diffusion of S along the Σ9 (114)[1-10] symmetric tilt grain boundary of fcc Ir by DFT (r2SCAN) (remark: this method missed its lab check) -> total activation energy for diffusion along [1-10] 0.93 eV, total activation energy for diffusion along [22-1] 2.98 eV, activation energy difference relative to bulk diffusion, along the easiest direction -1.79 eV, activation energy in the easiest direction minus the bulk value, plus the segregation energy -3.50 eV
Sn GB diffusion in fcc Rh (along the Σ3(112)[1-10] STGB) by RPBE (remark: the same calculation in r2SCAN missed its lab check) -> total activation energy for diffusion along [1-10] 2.14 eV, total activation energy for diffusion along [11-1] 2.37 eV, activation energy difference relative to bulk diffusion, along the easiest direction -1.03 eV, activation energy in the easiest direction minus the bulk value, plus the segregation energy -1.33 eV
volume diffusion of scandium in aluminum by RPBE (remark: the same calculation in r2SCAN missed its lab check) -> activation energy for diffusion (including any defect formation energy) 1.45 eV
C diffusion along the Σ11 symmetric tilt grain boundary of fcc Cu with boundary plane (332) and tilt axis [1-10] by DFT (PBEsol) (remark: the same calculation in r2SCAN missed its lab check) -> total activation energy for diffusion along [1-10] 0.78 eV, total activation energy for diffusion along [11-3] 1.80 eV, activation energy difference relative to bulk diffusion, along the easiest direction -0.42 eV, activation energy in the easiest direction minus the bulk value, plus the segregation energy -1.38 eV
Ti diffusion along the Σ5(210)[001] symmetric tilt GB in bcc W by DFT (PBEsol) (remark: the same calculation in r2SCAN missed its lab check) -> total activation energy for diffusion along [001] 2.95 eV, total activation energy for diffusion along [1-20] 4.05 eV
niobium interfacial diffusion at the coincidence-lattice interface of Cu(111) against Si₃N₄(0001) in its β phase, lattices matched 9:1 by surface cells, in-plane rotation 0°, Si₃N₄ lattice strained to fit by -0.3% and -0.3% by DFT (PBEsol) (remark: the same calculation in r2SCAN missed its lab check; an idealized interface) -> total activation energy for diffusion along [-101] 1.82 eV, total activation energy for diffusion along [1-21] 1.82 eV
in-plane O diffusion at the Ir(111)/TiN(111) coincidence interface (Ti-terminated TiN), lattices matched 16:13 by surface cells, in-plane rotation 13.9°, TiN lattice strained to fit by 0.8% and 0.8% by DFT (PBEsol) (remark: the same calculation in r2SCAN missed its lab check; an idealized interface; metastable, as the host can rebuild around the defect) -> total activation energy for diffusion along [-101] 1.47 eV, total activation energy for diffusion along [1-21] 1.47 eV, activation energy difference relative to bulk diffusion, along the easiest direction -1.18 eV, activation energy in the easiest direction minus the bulk value, plus the segregation energy -4.47 eV
C diffusion along the coincidence interface of Ir(111) with two sheets of graphene, surface cell ratio 13:16, relative rotation 13.9°, residual graphene strain -0.5% / -0.5% by rev-vdW-DF2 (remark: the same calculation in r2SCAN missed its lab check; an idealized interface) -> total activation energy for diffusion along [-101] 0.89 eV, total activation energy for diffusion along [1-21] 0.89 eV, activation energy difference relative to bulk diffusion, along the easiest direction -0.68 eV, activation energy in the easiest direction minus the bulk value, plus the segregation energy -2.70 eV
H diffusion along the Σ11 (332)[1-10] symmetric tilt grain boundary in bcc Mo by DFT (PBEsol) (remark: the same calculation in r2SCAN missed its lab check) -> total activation energy for diffusion along [1-10] 0.81 eV, total activation energy for diffusion along [11-3] 0.31 eV, activation energy difference relative to bulk diffusion, along the easiest direction 0.14 eV, activation energy in the easiest direction minus the bulk value, plus the segregation energy -0.71 eV
B diffusion along the coincidence interface of Cu(111) with Si-terminated 3C-SiC(111), matched at 13:9 surface cells, rotated by 13.9°, SiC strained by -1.4% and -1.4% by DFT (PBEsol) (remark: the same calculation in r2SCAN missed its lab check; an idealized interface) -> total activation energy for diffusion along [-101] 1.43 eV, total activation energy for diffusion along [1-21] 1.43 eV, activation energy difference relative to bulk diffusion, along the easiest direction 0.45 eV, activation energy in the easiest direction minus the bulk value, plus the segregation energy -0.56 eV
Cu diffusion along the coincidence interface of Ru(0001) with TiN(001), matched at 16:11 surface cells, rotated by 4.3°, TiN strained by 3.1% and -0.2% by DFT (r2SCAN) (remark: this method missed its lab check; an idealized interface) -> total activation energy for diffusion along [2-1-10] 3.31 eV, total activation energy for diffusion along [01-10] 3.31 eV, activation energy difference relative to bulk diffusion, along the easiest direction -1.44 eV, activation energy in the easiest direction minus the bulk value, plus the segregation energy -2.75 eV
O diffusion along the coincidence interface of Cu(111) with Ta-terminated trigonal Ta2N(0001), lattices matched 13:9 by surface cells, in-plane rotation 13.9°, Ta₂N lattice strained to fit by -1.2% and -1.2% by RPBE (remark: the same calculation in r2SCAN missed its lab check; an idealized interface) -> total activation energy for diffusion along [-101] 1.37 eV, total activation energy for diffusion along [1-21] 1.37 eV, activation energy difference relative to bulk diffusion, along the easiest direction 0.91 eV, activation energy in the easiest direction minus the bulk value, plus the segregation energy -1.67 eV
C grain-boundary diffusion in the (11-23)[1-100] symmetric tilt GB of HCP Ru by DFT (PBEsol) (remark: the same calculation in r2SCAN missed its lab check) -> total activation energy for diffusion along [1-100] 0.55 eV, total activation energy for diffusion along [11-2-2] 1.06 eV, activation energy difference relative to bulk diffusion, along the easiest direction -1.03 eV, activation energy in the easiest direction minus the bulk value, plus the segregation energy -2.30 eV
Si self-diffusion along the Σ9 (114)[1-10] symmetric tilt grain boundary in diamond-cubic Si, with charge 0 by DFT (PBEsol) (remark: not checked against measurements; a filled level lies in the conduction band, so the defect's own charge may not be the cell's) -> total activation energy for diffusion along [22-1] 2.68 eV
Ru diffusion along the coincidence interface of Cu(111) with Ta-terminated WC-type TaN(0001), matched at 4:3 surface cells, rotated by 30°, TaN strained by -0.6% and -0.6% by RPBE (remark: the same calculation in r2SCAN missed its lab check; an idealized interface; may depend on the cell's width) -> total activation energy for diffusion along [-101] 1.58 eV, total activation energy for diffusion along [1-21] 1.58 eV, activation energy difference relative to bulk diffusion, along the easiest direction -0.63 eV, activation energy in the easiest direction minus the bulk value, plus the segregation energy -1.66 eV
GB diffusion of S in the Σ5 (310)[001] symmetric tilt GB of fcc Au by DFT (r2SCAN) (remark: this method missed its lab check; may depend on the cell's width) -> total activation energy for diffusion along [1-30] 0.71 eV, activation energy difference relative to bulk diffusion, along the easiest direction -0.02 eV, activation energy in the easiest direction minus the bulk value, plus the segregation energy -0.82 eV
O diffusion along the coincidence interface of Ru(0001) with N-terminated WC-type TaN(0001), lattices matched 16:13 by surface cells, in-plane rotation 13.9°, TaN lattice strained to fit by 2.2% and 2.2% by DFT (r2SCAN) (remark: this method missed its lab check; an idealized interface) -> total activation energy for diffusion along [2-1-10] 2.62 eV, total activation energy for diffusion along [01-10] 2.62 eV, activation energy difference relative to bulk diffusion, along the easiest direction 1.48 eV, activation energy in the easiest direction minus the bulk value, plus the segregation energy -0.62 eV
interphase-boundary diffusion of Ag along coincidence-matched Cu(111)/O-terminated α-quartz SiO₂(0001), lattices matched 4:1 by surface cells, in-plane rotation 0°, SiO₂ lattice strained to fit by 2.8% and 2.8% by RPBE (remark: the same calculation in r2SCAN missed its lab check; an idealized interface) -> total activation energy for diffusion along [-101] 1.04 eV, total activation energy for diffusion along [1-21] 1.04 eV, activation energy difference relative to bulk diffusion, along the easiest direction -0.52 eV, activation energy in the easiest direction minus the bulk value, plus the segregation energy -0.75 eV
N diffusion along the Rh(111)/Ta-terminated WC-type TaN(0001) coincidence interface, lattices matched 16:13 by surface cells, in-plane rotation 13.9°, TaN lattice strained to fit by 1.5% and 1.5% by DFT (PBEsol) (remark: the same calculation in r2SCAN missed its lab check; an idealized interface) -> total activation energy for diffusion along [-101] 2.13 eV, total activation energy for diffusion along [1-21] 2.13 eV, activation energy difference relative to bulk diffusion, along the easiest direction 0.74 eV, activation energy in the easiest direction minus the bulk value, plus the segregation energy -1.37 eV
N diffusion along the Σ5(310)[001] symmetric tilt GB in bcc Ta by DFT (PBEsol) (remark: the same calculation in r2SCAN missed its lab check) -> total activation energy for diffusion along [001] 1.31 eV, total activation energy for diffusion along [1-30] 1.31 eV, activation energy difference relative to bulk diffusion, along the easiest direction -0.24 eV, activation energy in the easiest direction minus the bulk value, plus the segregation energy -0.77 eV
H diffusion along the coincidence interface of Cu(111) with N-terminated wurtzite AlN(000-1), lattices matched 13:9 by surface cells, in-plane rotation 13.9°, AlN lattice strained to fit by -2.2% and -2.2% by RPBE (remark: the same calculation in r2SCAN missed its lab check; an idealized interface; some host atoms leave their sites in the lowest form; the cell's two interfaces act on each other across the thin layer) -> total activation energy for diffusion along [-101] 1.18 eV, total activation energy for diffusion along [1-21] 1.18 eV, activation energy difference relative to bulk diffusion, along the easiest direction 0.87 eV, activation energy in the easiest direction minus the bulk value, plus the segregation energy -0.35 eV
Sb diffusion along the coincidence interface of Rh(111) with Ti-terminated TiN(111), matched at 16:13 surface cells, rotated by 13.9°, TiN strained by -0.4% and -0.4% by DFT (r2SCAN) (remark: this method missed its lab check; an idealized interface) -> total activation energy for diffusion along [-101] 3.03 eV, total activation energy for diffusion along [1-21] 3.03 eV, activation energy difference relative to bulk diffusion, along the easiest direction -0.32 eV, activation energy in the easiest direction minus the bulk value, plus the segregation energy -0.54 eV
Cu diffusion along the coincidence interface of Ru(0001) with Ti(0001), heterointerface cell of 16:13 surface cells at 13.9°, Ti lattice strained to fit by 2.2% and 2.2% by DFT (r2SCAN) (remark: this method missed its lab check; an idealized interface; metastable, as the host can rebuild around the defect) -> total activation energy for diffusion along [2-1-10] 1.91 eV, total activation energy for diffusion along [01-10] 1.91 eV, activation energy difference relative to bulk diffusion, along the easiest direction -2.84 eV, activation energy in the easiest direction minus the bulk value, plus the segregation energy -3.44 eV
Cu self-diffusion along the coincidence interface of Cu(111) with O-terminated α-Al2O3(0001), lattices matched 13:4 by surface cells, in-plane rotation 13.9°, Al₂O₃ lattice strained to fit by -4.2% and -4.2% by DFT (PBEsol) (remark: the same calculation in r2SCAN missed its lab check; an idealized interface; may depend on the cell's width; not relaxed in its magnetic state) -> total activation energy for diffusion along [-101] 1.19 eV, total activation energy for diffusion along [1-21] 1.19 eV, activation energy difference relative to bulk diffusion, along the easiest direction -0.88 eV